Computed values

Within G0W0@ωB97X-D3(BJ)//ωB97X-D3(BJ), gaseous GaMe2(SiMe3) (name: dimethyl(trimethylsilyl)gallium) (remark: not checked against measurements) is found to have a binding energy of occupied level 8 (counted from the highest, with levels of like energy grouped) of 14.6 eV, a binding energy of occupied level 9 (counted from the highest, with levels of like energy grouped) of 15.7 eV, a binding energy of occupied level 10 (counted from the highest, with levels of like energy grouped) of 21.4 eV, a binding energy of occupied level 11 (counted from the highest, with levels of like energy grouped) of 21.7 eV, a binding energy of occupied level 12 (counted from the highest, with levels of like energy grouped) of 21.9 eV and a binding energy of occupied level 13 (counted from the highest, with levels of like energy grouped) of 22.8 eV. gaseous Al(EtCp) (name: (ethylcyclopentadienyl)aluminium) was studied in G0W0@ωB97X-D3(BJ)//ωB97X-D3(BJ) (remark: not checked against measurements), where its binding energy of occupied level 8 (counted from the highest, with levels of like energy grouped) equals 14.5 eV, its binding energy of occupied level 9 (counted from the highest, with levels of like energy grouped) equals 14.7 eV, its binding energy of occupied level 10 (counted from the highest, with levels of like energy grouped) equals 15.5 eV, its binding energy of occupied level 11 (counted from the highest, with levels of like energy grouped) equals 16.9 eV, its binding energy of occupied level 12 (counted from the highest, with levels of like energy grouped) equals 17.8 eV and its binding energy of occupied level 13 (counted from the highest, with levels of like energy grouped) equals 18.2 eV. gaseous SnCl2(NH2)2 (name: diamidodichlorotin) was studied in G0W0@ωB97X-D3(BJ)//ωB97X-D3(BJ) (remark: not checked against measurements), where its binding energy of occupied level 8 (counted from the highest, with levels of like energy grouped) equals 17.0 eV, its binding energy of occupied level 9 (counted from the highest, with levels of like energy grouped) equals 17.3 eV, its binding energy of occupied level 10 (counted from the highest, with levels of like energy grouped) equals 24.6 eV, its binding energy of occupied level 11 (counted from the highest, with levels of like energy grouped) equals 25.1 eV, its binding energy of occupied level 12 (counted from the highest, with levels of like energy grouped) equals 26.8 eV and its binding energy of occupied level 13 (counted from the highest, with levels of like energy grouped) equals 27.1 eV. gaseous ZnMe(OtBu) (name: (tert-butoxo)(methyl)zinc) was studied in G0W0@ωB97X-D3(BJ)//ωB97X-D3(BJ) (remark: not checked against measurements), where its binding energy of occupied level 8 (counted from the highest, with levels of like energy grouped) equals 13.9 eV, its binding energy of occupied level 9 (counted from the highest, with levels of like energy grouped) equals 14.0 eV, its binding energy of occupied level 10 (counted from the highest, with levels of like energy grouped) equals 15.2 eV, its binding energy of occupied level 11 (counted from the highest, with levels of like energy grouped) equals 15.2 eV, its binding energy of occupied level 12 (counted from the highest, with levels of like energy grouped) equals 15.3 eV and its binding energy of occupied level 13 (counted from the highest, with levels of like energy grouped) equals 16.8 eV.